crystal & functional & remark & result \\
\hline
a-Hf-Al-Ta-O (cation ratio Hf:Al:Ta = 50:37:13) & r²SCAN with HSE06's shift & a learned potential made the glass & calculated Tauc-plot optical bandgap 5.13 eV; real part of the refractive index at 633 nm 1.993 \\
amorphous Si56Ca32Al12 oxide & r²SCAN with HSE06's shift & a learned potential made the glass & calculated Tauc-plot optical bandgap 6.53 eV; real part of the refractive index at 633 nm 1.588 \\
amorphous Ge29Ga14Se40Te17 & r²SCAN with HSE06's shift & a learned potential made the glass & real part of the refractive index at 1550 nm 3.192 \\
a-Si$_{29.9}$La$_{4.9}$O$_{61.3}$N$_{3.9}$ & DFT (r2SCAN) & a learned potential made the glass & static relative permittivity 6.48 \\
amorphous Zn80In15Ga5 oxide & DFT (r2SCAN) & a learned potential made the glass & static relative permittivity 13.3 \\
amorphous germanium-silicon-arsenic-tellurium (16 at.% Ge, 9 at.% Si, 9 at.% As and 66 at.% Te) & DFT (r2SCAN) & a learned potential made the glass & static relative permittivity 21.7 \\
a-Ti-La-Bi-O (cation ratio Ti:La:Bi = 71:18:11) & DFT (r2SCAN) & a learned potential made the glass & static relative permittivity 30.1 \\
a-Si$_{27.5}$Ca$_{13.6}$O$_{39.5}$N$_{19.4}$ & DFT (r2SCAN) & a learned potential made the glass & static relative permittivity 8.49 \\
amorphous germanium-tellurium-selenium (47 at.% Ge, 14 at.% Te and 39 at.% Se) & r²SCAN with HSE06's shift & a learned potential made the glass & real part of the refractive index at 1550 nm 3.872 \\
a-Al-Mg-O (cation ratio Al:Mg = 71:29) & r²SCAN+rVV10 & a learned potential made the glass & ρ 3.106 g/cm^3; Young modulus 150 GPa; average cation CN 4.61; average distance between bonded atoms 1.871 Å; energy of formation from the elements -3.16 eV/atom \\
amorphous arsenic-antimony-tellurium-selenium (28 at.% As, 10 at.% Sb, 38 at.% Te and 24 at.% Se) & r²SCAN+rVV10 & a learned potential made the glass & ρ 5.262 g/cm^3; Young modulus 19.1 GPa; average coordination number 2.46; average distance between bonded atoms 2.635 Å; energy of formation from the elements 0.0247 eV/atom \\
amorphous C61H24B15 at 2.814 g/cm³ & r²SCAN+rVV10 & a learned potential made the glass & Young modulus 529 GPa; average coordination number 3.94; average distance between bonded atoms 1.539 Å; energy of formation from the elements 0.409 eV/atom; pressure (p) 32 GPa \\
a-ITZO (Zn:Sn:In = 62:23:15) & DFT (r2SCAN) & a learned potential made the glass & static relative permittivity 14.0 \\
a-Sn-Ga-Ge-O (cation ratio Sn:Ga:Ge = 64:29:7) & r²SCAN with HSE06's shift & a learned potential made the glass & real part of the refractive index at 633 nm 2.016 \\
amorphous Si65Al35 oxynitride with 24% N & r²SCAN+rVV10 & a learned potential made the glass & ρ 2.756 g/cm^3; Young modulus 135 GPa; average cation CN 4.11; average distance between bonded atoms 1.721 Å; energy of formation from the elements -2.51 eV/atom \\
amorphous indium-germanium-selenium (17 at.% In, 23 at.% Ge and 60 at.% Se) & DFT (r2SCAN) & a learned potential made the glass & static relative permittivity 14.4 \\
a-La$_{26.2}$Hf$_{10}$Sc$_{7.4}$O$_{28.2}$N$_{28.2}$ & r²SCAN+rVV10 & a learned potential made the glass & ρ 6.526 g/cm^3; Young modulus 85.6 GPa; average cation CN 5.49; average distance between bonded atoms 2.360 Å; energy of formation from the elements -2.60 eV/atom \\
a-(Si$_{0.72}$Ge$_{0.28}$)O$_2$ & DFT (r2SCAN) & a learned potential made the glass & static relative permittivity 4.38 \\
amorphous Si61C20N19 at 2.588 g/cm³ & r²SCAN+rVV10 & a learned potential made the glass & Young modulus 186 GPa; average distance between bonded atoms 2.006 Å; energy of formation from the elements -0.155 eV/atom; pressure (p) -6.4 GPa \\
amorphous Ge-doped In$_2$O$_3$ (15 cation % Ge) & DFT (r2SCAN) & a learned potential made the glass & static relative permittivity 15.1 \\
a-Sn-Ga-Zn-Al-O (cation ratio Sn:Ga:Zn:Al = 39:22:22:17) & r²SCAN+rVV10 & a learned potential made the glass & ρ 5.644 g/cm^3; Young modulus 124 GPa; average cation CN 5.12; average distance between bonded atoms 1.983 Å; energy of formation from the elements -2.02 eV/atom \\
a-IZO (In:Zn = 88:12) & r²SCAN with HSE06's shift & a learned potential made the glass & real part of the refractive index at 633 nm 2.181 \\
amorphous Sn46Zn35W19 oxide & DFT (r2SCAN) & a learned potential made the glass & static relative permittivity 14.6 \\
amorphous B53Si26P11Li10 oxide & DFT (r2SCAN) & a learned potential made the glass & static relative permittivity 4.41 \\
amorphous Ge13Se87 & DFT (r2SCAN) & a learned potential made the glass & static relative permittivity 7.64 \\
amorphous germanium-antimony-tellurium-selenium (13 at.% Ge, 42 at.% Sb, 11 at.% Te and 34 at.% Se) & r²SCAN with HSE06's shift & a learned potential made the glass; this method failed a lab check: Tauc gap, between like materials & calculated Tauc-plot optical bandgap 0.592 eV \\
amorphous As38Se47Te15 & r²SCAN with HSE06's shift & a learned potential made the glass & real part of the refractive index at 1550 nm 3.092 \\
a-In-Zn-Al-O (cation ratio In:Zn:Al = 55:35:10) & r²SCAN+rVV10 & a learned potential made the glass & ρ 6.130 g/cm^3; Young modulus 99.3 GPa; average cation CN 4.95; average distance between bonded atoms 2.072 Å; energy of formation from the elements -1.85 eV/atom \\
amorphous antimony-tellurium (16 at.% Sb and 84 at.% Te) & r²SCAN with HSE06's shift & a learned potential made the glass & real part of the refractive index at 1550 nm 5.145 \\
amorphous germanium-arsenic-tellurium (17 at.% Ge, 20 at.% As and 63 at.% Te) & r²SCAN with HSE06's shift & a learned potential made the glass; this method failed a lab check: Tauc gap, between like materials & calculated Tauc-plot optical bandgap 0.736 eV \\
amorphous Ge20Ga13Se56.3S10.7 & r²SCAN+D3 & a learned potential made the glass & form. energy -0.306 eV/atom \\
a-ITO (Sn:In = 70:30) & r²SCAN+rVV10 & a learned potential made the glass & ρ 6.598 g/cm^3; Young modulus 122 GPa; average cation CN 5.76; average distance between bonded atoms 2.090 Å; energy of formation from the elements -1.75 eV/atom \\